Simulation summary

Compound; Space group; Case; Functional; Lattice parameter a [Å]; Lattice constant b [Å]; Lattice parameter c [Å]; Average distance from the impurity site to the 8 nearest atoms [Å]; Lattice volume change on a per-atom basis [%]
Ru₃Co₃Ni₂Al₄; P2/m; point defect Pd_Co (8-fold site), 11.1% Pd; PBEsol; 6.394; 2.913; 8.132; 2.517; 1.176